Calculated properties

monoclinic ordered Hf0.5Ti0.5O2 in #7, (010) surface plane, 10.5 Å film by HSE06 hybrid DFT (remark: doubtful: the cells may differ in a second way, such as a distortion that only some of them made, so their differences needn't come from the stated change) → calculated band-gap energy 4.89 eV; vs experimental value: Hf0.5Ti0.5O2 (orthorhombic, Pbcn): optical gap 3.42 eV (film, annealed, indirect allowed transition, XPS Hf:Ti 0.38:0.62, optical absorption)
orthorhombic calcium lead oxide Ca2PbO4 in #55, (010) surface plane, 19.8 Å film by r2SCAN+rVV10 → EA 3.20 eV
TaNbSe5 in P2/m by DFT (PBEsol) → a-axis length 6.178 Å, unit-cell edge length b 3.952 Å, unit-cell edge length c 16.05 Å, density ρ 5.665 g/cm3, average nearest-neighbour interatomic distance 2.427 Å, angle between the a and c axes of the conventional cell 90.06 °
tetragonal B2AsSb in #115, Sn replacing As, 1 in 8 by DFT (PBE) → a-axis length 3.590 Å, unit-cell edge length c 5.084 Å, doped-site bond distance d_avg, averaged over the 4 nearest neighbours 2.286 Å, ΔV_atom/V_atom 1.552 %
triclinic ordered Sb2Se1.5Te1.5 in #1, neutral vacant Sb site (site 3 of 4), 30-atom cell by optB88-vdW → calculated largest gap near EF 0.230 eV, calculated energy gap between occupied and unoccupied states 0.000 eV; vs experimental value: undoped Sb2Se1.5Te1.5 (alloy): optical gap 0.09 eV (optical properties)
rhombohedral Zn2NCl in #160, atomically thin sheet, 1 layer by PBE+D3(BJ) → E_f -0.26 eV atom⁻¹
rhombohedral Ge3SiC in #160, Sb replacing Si (site 1 of 2), 1 in 8 by DFT (PBEsol) → a-axis length 3.704 Å, unit-cell edge length c 46.02 Å, doped-site bond distance d_avg, averaged over the 4 nearest neighbours 2.552 Å, ΔV_atom/V_atom 1.808 %
1T-TiTe2, neutral vacant Te site, 27-atom cell, Te-rich by r2SCAN+D3(BJ) → ΔEf 2.43 eV
In4TeSeS2 in Cm by r2SCAN+D3(BJ) → E_f -0.64 eV atom⁻¹
AgBa3N in P63/mmc by DFT (PBEsol) → density ρ 5.460 g/cm3, average nearest-neighbour interatomic distance 2.866 Å, a-axis length 7.589 Å, unit-cell edge length c 6.510 Å, average bond length from Ag to its 12 closest atoms 3.894 Å
orthorhombic titanium silicide TiSi in #65 by DFT (PBEsol) → a-axis length 3.615 Å, unit-cell edge length b 4.126 Å, unit-cell edge length c 3.785 Å
TaNi3 in Pmmn by DFT-LDA → electronic DOS in a window of about ±0.2 eV centered on the Fermi energy 0.631 states/eV per atom
pyrite-type NiS2, (001) surface plane, 11.0 Å film by r2SCAN meta-GGA → electronic DOS in a window of about ±0.2 eV centered on the Fermi energy 0.666 states/eV per atom
trigonal AlGa2As2Sb in #156, (11-20) surface plane, 4.1 Å film by DFT-LDA → EA 3.97 eV
tetragonal HfSiTe in #129, Zr replacing Hf, 12.5% Zr by r2SCAN+D3(BJ) → electronic DOS in a window of about ±0.4 eV centered on the Fermi energy 0.207 states/eV per atom
ZrO2 in P42/nmc, neutral O vacancy, 24-atom cell, O-rich by r2SCAN meta-GGA → ΔEf 6.36 eV
orthorhombic platinum nickel silicide PtNiSi2 in #26, (010) surface plane, 17.3 Å film by r2SCAN+rVV10 → workfunction 4.76 eV
monoclinic intermetallic Ag2Ni3Sn2 in #12, (001) surface plane, 5.0 Å film by DFT (PBEsol) → workfunction 4.48 eV
tetragonal barium strontium bismuth chloride BaSrBiCl in #123, (110) surface plane, 13.2 Å film by DFT (PBE) → ionization potential 3.23 eV
C54 TiSi2, (100) surface plane, 3.6 Å film by DFT-LDA → electronic DOS in a window of about ±0.2 eV centered on the Fermi energy 0.693 states/eV per atom
hexagonal WC in P-6m2, F substituting for C, under -1.5% of biaxial strain in the (0001) plane, 1 in 18 by DFT (PBEsol) → a-axis length 2.858 Å, unit-cell edge length c 2.865 Å, doped-site bond distance d_avg, averaged over the 6 nearest neighbours 2.259 Å, ΔV_atom/V_atom 0.631 %
ordered Zr0.5Ti0.5Se2, atomically thin sheet by DFT (PBE) → a-axis length 3.673 Å, unit-cell edge length b 6.364 Å, thickness t measured between outermost atomic centres 3.183 Å
monoclinic gallium aluminum oxide GaAlO3 in #9, (010) surface plane, 11.2 Å film by HSE06@PBE → ionization potential 8.46 eV
WMo6 in C2/m, (001) surface, 5.2 Å film by EAM (force field) → surface energy γ 2.61 J/m^2
rhombohedral magnesium cadmium zinc telluride MgCd2Zn2Te5 in #160, (11-20) surface plane, 4.5 Å film by HSE06 hybrid DFT → ionization potential 6.01 eV
monoclinic ordered Ga0.75Al0.25As in #8, (010) surface plane, 5.9 Å film by PBE0@PBE → calculated smallest valence-to-conduction band gap at the same k-point 2.171 eV; vs experimental value: Ga0.75Al0.25As (alloy, F-43m): band gap 1.81 eV (film, 300 K, direct, reflectivity)
trigonal WTaS2Se2 in #156 by optB86b-vdW → electronic DOS in a window of about ±0.4 eV centered on the Fermi energy 0.351 states/eV per atom
tetragonal cobalt nickel sulfide CoNi2S4 in #141, Bi replacing Co, 1 in 4 by DFT (PBE) → substitution energy 2.29 eV
orthorhombic BAlN2 in #31, (100) surface plane, 7.1 Å film by PET-MAD-S 1.6 (machine-learned potential) → surface energy γ 1.01 J/m^2
monoclinic ordered CoGe0.5Si0.5 in #4, (001) surface plane, 9.1 Å film by DFT (PBE) → workfunction 4.52 eV
cubic intermetallic NbV in #221 by r2SCAN meta-GGA → electronic DOS in a window of about ±0.4 eV centered on the Fermi energy 1.563 states/eV per atom, maximum zone-centre phonon frequency ω_max of the modelled cell 237.2 cm-1, Drude plasma energy ħω_p averaged over directions 8.247 eV, direction-averaged resistivity scaling figure of merit (ρ0λ) 3.777 10⁻¹⁶ Ω m²
orthorhombic cobalt nickel boride CoNiB in #46 by SevenNet-l3i5 (machine-learned potential) → Hill-averaged shear modulus GH 102.0 GPa, Young's modulus (Voigt–Reuss–Hill average) 270.5 GPa, ν (Hill average) 0.325, polycrystalline longitudinal sound velocity 6.936 km/s, transverse sound velocity vt of the polycrystalline aggregate 3.531 km/s, Debye characteristic temperature from elastic data 573.1 K